Simulation summary

uncovered GaSb(110) substrate, recoil ejection of Sb from the surface, momentum imparted along the outward normal to the topmost atom, Sb, held to the surface by 3 Sb-Ga bonds, 1.58 nm² surface cell at 0 K; r2SCAN (remark: not checked against measurements); frozen-atom removal energy (to take neutral Sb far away with every atom frozen): 5.14 eV
hafnon (HfSiO$_4$), N-for-O substitution neighboring a N-for-O substitution, charge -1, spin 1/2, about C1 symmetry, nucleus: N with 1 Si at 1.70 Å and 2 Hf at 2.14 to 2.24 Å, part of the defect and with the most spin; PBEsol on HSE06 geometries (remark: this charge is never the stable one); isotropic ¹⁴N hyperfine coupling a: 14.7 MHz; axial ¹⁴N hyperfine coupling b (A∥ = a + 2b): 27.8 MHz; quadrupole coupling eQVzz/h of ¹⁴N: 4.34 MHz; net spin on the atom (in its Voronoi cell): 0.614 electrons
initially bare cubic TaN(100), after replacing 5.2 N per nm² by 2 O each, 0.77 nm² supercell; rev-vdW-DF2//r2SCAN+rVV10 (remark: a rebuilt layer, which a real surface needn't reach; the slab may be too thin; the starting surface has a lower form); work function: 5.21 eV; change in work function from the unmodified surface: 1.69 eV
a Si vacancy with added 2 H near the interface of HfSiO4 on Si(001), 3.1 Å into the Si from interface 1, the upper (001) face of Si against HfSiO4; HISS (remark: one site in one model; one charge is only metastable; the same calculation in HSE06 missed its lab check); transition level above valence band of Si (+2/+1): -0.02 eV; transition level above valence band of Si (-1/-2): 1.82 eV
SiH3(NMe2) adsorbed on bare β-Si3N4(10-10), molecular adsorption, coverage 0.76 nm⁻²; r2SCAN+rVV10 (remark: at best metastable, as a reacted form is lower in r2SCAN+rVV10); net Bader charge on the adsorbate: 0.05 e; vacuum level shift on adsorption: -1.41 eV
amorphous SiO2 with 4.1 F per nm², etch step (*O)SiF3 + COF2(g) → *OCOF + SiF4(g) (COF2 breaking the last Si-O back bond; once the site has reacted with 2 HF), at the Si that starts bonded to F at 1.56, F at 1.57, F at 1.57 and O at 1.60 Å, whose 1.60 Å bond breaks, 1.45 nm² cell; RPBE//r2SCAN+rVV10 (remark: not checked against measurements; one patch of a glass that a learned potential made; one site of one small amorphous model; the surface is metastable, as it has a lower form); adsorption energy before reaction (negative if bound): -0.06 eV; reaction energy (from the separated reactants to the separated products): 0.06 eV; reaction energy (from the separated reactants to the separated products, at the best site found): -0.47 eV; reaction energy (from the separated reactants to the adsorbed products, before desorption): 0.27 eV
diffusion of titanium along the Σ3 (111)[1-10] symmetrical tilt grain boundary in face-centered cubic copper; RPBE (remark: the same calculation in r2SCAN missed its lab check); activation energy including any defect formation (along [1-10]): 1.57 eV; activation energy including any defect formation (along [11-2]): 1.57 eV; activation energy in the easiest direction minus the bulk's: -0.04 eV; activation energy in the easiest direction minus the bulk's, plus the segregation energy: -0.04 eV
amorphous InGaZnO_x (In/Ga/Zn molar ratio 10/1/1), O atom (bonded to 3 In and 1 Zn; 2.77 Å from the defect) at interstitial H (charge -1; as H on metal; nearest metals Zn at 1.8 Å, In at 1.9 Å, In at 2.9 Å, In at 3.3 Å and In at 3.4 Å); HSE06 on r2SCAN geometries (remark: such values missed their lab check; a learned potential made the glass; the structure isn't a minimum in HSE06; usually not the lowest form at this charge; the sign means little, as η is near 1); quadrupole coupling C_Q of ¹⁷O: 2.08 MHz
θ-Al$_2$O$_3$ (C2/m), Al-site vacancy neighboring a N-for-O substitution, charge -1, spin 1/2, on the Al site with 4 O at a mean 1.77 Å and the O site with 3 Al at a mean 1.79 Å, about C1 symmetry, nucleus: O with 1 N at 1.35 Å and 1 Al at 1.95 Å, 1.35 Å from the atom with the most spin; HSE06 (remark: this charge is never the stable one); principal ¹⁷O hyperfine value (smallest in size): 17.8 MHz; principal ¹⁷O hyperfine value (middle in size): 20.2 MHz; principal ¹⁷O hyperfine value (largest in size): -145 MHz; core-polarization part of the isotropic ¹⁷O hyperfine coupling: 44.6 MHz
reaction Rh(acac)(cod)* + O* → Rh(cyclo[CH2CH2CHCHCH2CHCHCH])(acac)* + OH* on Rh(211), acac: acetylacetonate, cod: 1,5-cyclooctadiene; rev-vdW-DF2 (remark: the barrier may be far too high, as the path may not begin at the reactant's lowest pose); C-H distance in the transition state (breaking bond): 1.37 Å; magnitude of the transition state's imaginary frequency (rigid slab): 1258 cm-1; net Bader charge on the adsorbate in the transition state: -0.99 e; zero-point correction to the forward barrier: -0.14 eV
hexagonal GeO$_2$, H at an interstitial site neighboring a F-for-O substitution, charge +1, spin 1/2, about C1 symmetry, nucleus: O with 2 Ge at 1.74 to 1.76 Å, 3.24 Å from the atom with the most spin; r2SCAN on HSE06 geometries (remark: this charge is never the stable one; in a test radical the isotropic part was over 25% off the all-electron value); isotropic ¹⁷O hyperfine coupling a: -12.4 MHz; axial ¹⁷O hyperfine coupling b (A∥ = a + 2b): -2.42 MHz
orthorhombic HfO$_2$ (Pca2$_1$), (100) surface plane, polar orthorhombic structure, axes b < c < a, 15.7 Å slab, cut between atomic planes 0.17 Å apart, with O outermost on both sides, reconstructed in a cell of 7.13 × 7.13 Å, on one of the slab's two faces, for the O atom 0.04 Å below the outermost atom; r2SCAN (remark: may depend on the slab's thickness; not fully relaxed); Bader charge: -1.28 e; shortest O-Hf distance: 1.981 Å
CO loss from adsorbed Ir(hfac)(CO)$_2$, Ir(hfac)(CO)$_2$* → Ir(hfac)(CO)* + CO*, on Ir(111) at an Si precoverage of 7.4 nm⁻², 1.61 nm² cell, hfac: hexafluoroacetylacetonate; RPBE//rev-vdW-DF2 (remark: the surface itself rearranges; the barrier may be too high, as the path starts above the reactants' lowest state); activation barrier from the adsorbed reactant: 1.49 eV
GaN(10-10) surface passivated with one fluorine atom on every top-layer gallium and one hydrogen atom on every top-layer nitrogen, etch step *GaF + *NH + HF(g) + H2O(g) → *GaF-F + *NH-H + H2O(g) (HF splitting its H-F bond over GaF and NH, with H2O as the proton's relay), cell area 0.99 nm²; r2SCAN+rVV10; change in the cell's outward dipole (after the step, with any gaseous product gone, from the surface before the step): -0.15 e Å
cristobalite-like GeSe$_2$ (I-42d), Ti at an interstitial site; r2SCAN+rVV10 with HSE06 band edges (remark: a lower state may be missing; less sure for a partly filled d or f shell); transition level above valence band (0/-1): 1.58 eV; transition level below conduction band (0/-1): 0.80 eV; transition level above valence band (-1/-2): 1.91 eV; transition level below conduction band (-1/-2): 0.47 eV
amorphous In-Ga oxide (In:Ga = 1:1), O atom (bonded to 2 In and 1 Ga; 2.89 Å from the defect) at an O vacancy (charge +2; the missing O was bonded to 1 In and 2 Ga; nearest metals Ga at 1.8 Å, In at 1.9 Å, Ga at 2.9 Å, Ga at 3.2 Å and In at 3.7 Å); r2SCAN (remark: not checked against measurements; a learned potential made the glass; without the cell's charged background, about 0.2 eV higher per unit of positive charge; with the core hole its sign may differ); initial-state O 1s binding-energy shift (relative to its element's mean in the defect-free film): -0.29 eV; initial-state O 1s binding-energy shift (relative to the same atom without the defect): 0.18 eV
HCOOH(a) → COOH(a) + H(a) on Ru(0001) precovered with 1.3 hexafluoroacetylacetonato ligands/nm², 1.59 nm² cell, hfac: hexafluoroacetylacetonate; harmonic transition-state theory on rev-vdW-DF2 (remark: this method missed its lab check on clean surfaces' barriers); log10 of the backward rate constant in s⁻¹ (300 °C, per site at unit coverages): 4.9
the reaction HfBr4(g) + 3/2 (CH3)3CNH2(g) → HfN(s) + CH3C(CH2)CH3(g) + 1/2 CH3C(CH3)NH(g) + 1/4 C2H4(g) + 4 HBr(g); rev-vdW-DF2 (remark: this method missed its lab check, putting depositions too far uphill); electronic reaction energy: 4.21 eV; reaction free energy with each gas at 1 bar (200 °C): 1.49 eV; reaction free energy with each gas at 1 bar (300 °C): 1.05 eV; reaction free energy with each gas at 1 bar (400 °C): 0.60 eV
a-In-Ga-O (cation ratio In:Ga = 2:1), O atom (bonded to 2 In and 1 Ga; to 3 In and 1 Ga without the defect; 2.52 Å from the defect) at interstitial H (charge -1; as a hydroxyl; nearest metals In at 2.4 Å, In at 2.5 Å, In at 2.5 Å, In at 2.6 Å and Ga at 3.0 Å); LAK on r2SCAN geometries (remark: such values missed their lab check; a learned potential made the glass; metals trap two of the electrons, and in HSE06 such forms are almost never as stable as charge +1; includes a lasting rearrangement of the glass; the sign means little, as η is near 1); quadrupole coupling C_Q of ¹⁷O: -4.07 MHz
amorphous InGaZnO_x (In/Ga/Zn molar ratio 2/3/1), O atom (bonded to 2 In and 2 Zn; 2.98 Å from the defect) at interstitial H (charge +1; as a hydroxyl; nearest metals Ga at 2.6 Å, In at 2.7 Å, In at 2.7 Å, Zn at 3.2 Å and Ga at 3.2 Å); r2SCAN (remark: not checked against measurements; a learned potential made the glass; includes a lasting rearrangement of the glass; without the cell's charged background, about 0.2 eV higher per unit of positive charge; with the core hole its sign may differ); initial-state O 1s binding-energy shift (relative to its element's mean in the defect-free film): -0.44 eV; initial-state O 1s binding-energy shift (relative to the same atom without the defect): -0.08 eV
(11-20) face of 4H-SiC, initially bare, after uptake of 11.2 F per square nanometre, removal of one surface atom as SiF3(g), 1.07 nm² supercell; rev-vdW-DF2//r2SCAN+rVV10 (remark: not checked against measurements; a rebuilt layer, which a real surface needn't reach; an upper bound); removal energy (at the easiest site found, with any ligands taken from the surface): 3.79 eV
bare rutile SnO2(110), etch step CCl4(g) → CCl3 (near the surface, with no covalent bond to it) + Cl (on 1 Sn), where the CCl3 is held as a cation (CCl4 breaking its C-Cl bond), 1.29 nm² cell; RPBE//r2SCAN+rVV10 (remark: not checked against measurements; sensitive to the slab's thickness; the product is barely a minimum); reaction energy (from the separated reactants to the product): 0.60 eV
regular Si-Si bond with added H and OH near the interface of Si4O5N2 on Si(001), at a depth of 1.0 Å in the Si from interface 1; HISS (remark: one site in one model; a lower structure may be missing; not checked against measurements); passivation reaction energy (negative if exothermic) exchanging atoms with H2 molecules and O2 molecules (Fermi level at mid-gap of Si): -3.51 eV; passivation reaction energy (negative if exothermic) from H2O (Fermi level at mid-gap of Si): -0.75 eV
(10-14) FeCl$_2$, top Fe atom (originally bonded to 5 Cl) carrying 2 hfac (the surface has 2 Cl fewer), 1.50 nm² supercell; r2SCAN+rVV10; Bader charge of the Fe atom: 1.49 e; total Bader charge of the ligands: -1.63 e; outward displacement of the Fe atom: 0.39 Å; length of the Fe atom's shortest bond to the surface: 2.37 Å; number of the Fe atom's remaining bonds to the surface: 3